First-principles data

F-covered AlN(0001) (3 F per 4 topmost Al), surface Al atom (bonded to 3 N; 2.0 Å below the adsorbate-free surface's top heavy atom) beside intact adsorbed HNMe2, adsorbate coverage of 1.00 per nm²
functional: r2SCAN+rVV10
remark: the slab has an unscreened polarization field; a bond of the surface opens
r(Al-N): 1.83 Å

(2×2) phase of fcc-site O on Ir(111) at 1/4 ML coverage, Al atom (in C3H9AlN; bonded to N, and to O and 2 Ir of the surface) of reacted AlH3(NMe3) (split into C3H11AlN (on Ir and O) and H (on Ir)), adsorbate coverage of 0.98 per nm²
functional: r2SCAN+rVV10
remark: other products may be lower
r(Al-N): 1.99 Å
Al–O bond length to the surface: 1.71 Å
Al–Ir bond length to the surface: 2.47 Å
height above the topmost non-hydrogen atom of the adsorbate-free surface: 0.8 Å